Formula & Space group & Theory & Result \\
\hline
hexagonal NbRuGa & P6$_{3}$/mmc & r²SCAN & field gradient Vzz (Nb) 1.66 ×10²¹ V/m²; field gradient's asymmetry (Nb) 0.00; quadrupole coupling size (Nb) 12.9 MHz; highest NQR line (Nb) 2.15 MHz; field gradient Vzz (Ru) 3.66 ×10²¹ V/m²; field gradient's asymmetry (Ru) 0.00 \\
monoclinic SrLaAuS$_{3}$ & P2$_{1}$/m & r²SCAN+rVV10 & field gradient Vzz (Sr) 2.71 ×10²¹ V/m²; field gradient's asymmetry (Sr) 0.42; quadrupole coupling size (Sr) 20.0 MHz; highest NQR line (Sr) 3.28 MHz; field gradient Vzz (La) 3.83 ×10²¹ V/m²; field gradient's asymmetry (La) 0.16 \\
rhombohedral ZrP$_{2}$S$_{6}$ & R3 & r²SCAN+rVV10 & field gradient Vzz (Zr) -4.72 ×10²¹ V/m²; field gradient's asymmetry (Zr) 0.00; quadrupole coupling size (Zr) 20.1 MHz; highest NQR line (Zr) 6.03 MHz \\
monoclinic Y$_{4}$Co$_{2}$Zn$_{3}$ & P2/m & r²SCAN & field gradient Vzz (Co) 3.96 ×10²¹ V/m²; field gradient's asymmetry (Co) 0.73; quadrupole coupling size (Co) 40.2 MHz; highest NQR line (Co) 8.13 MHz \\
MgCd4Se5 & I-4 & r²SCAN+rVV10 & field gradient Vzz (Mg) 0.025 ×10²¹ V/m²; field gradient's asymmetry (Mg) 0.00; quadrupole coupling size (Mg) 0.120 MHz; highest NQR line (Mg) 0.036 MHz; field gradient Vzz (Cd) 0.52 ×10²¹ V/m²; field gradient's asymmetry (Cd) 0.91 \\
ScVO3 & Pnma & r²SCAN+U & field gradient Vzz (Sc) 5.25 ×10²¹ V/m²; field gradient's asymmetry (Sc) 0.93; quadrupole coupling size (Sc) 27.9 MHz; highest NQR line (Sc) 5.43 MHz; field gradient Vzz (V) -5.64 ×10²¹ V/m²; field gradient's asymmetry (V) 0.33 \\
orthorhombic V$_{5}$Rh$_{6}$Si & Immm & r²SCAN & field gradient Vzz (Si) 0.68 ×10²¹ V/m²; field gradient's asymmetry (Si) 0.70 \\
Mn2Fe(PO4)3 & C2/c & r²SCAN+U & field gradient Vzz (Mn) -6.23 ×10²¹ V/m²; field gradient's asymmetry (Mn) 0.17; quadrupole coupling size (Mn) 49.7 MHz; highest NQR line (Mn) 14.8 MHz; field gradient Vzz (Fe) -7.47 ×10²¹ V/m²; field gradient's asymmetry (Fe) 0.93 \\